DFT results

formula	space group	case	theory	result
CaBe2Ge2-type Pt2BaAs2	-	(102) facet	DFT (r2SCAN)	electron work function 3.94 eV
AlMgLiH6	#150	element: Al	r²SCAN-L	change of ²⁷Al's mean shielding with volume 0.58 ppm per %; largest aluminum-27 NMR shielding span of any site 19 ppm